First-principles data

formula  space group  functional  volume [Å³ per atom]
tetragonal Ba15MnHf16O48  I4mm, tetragonal  PBEsol  14.4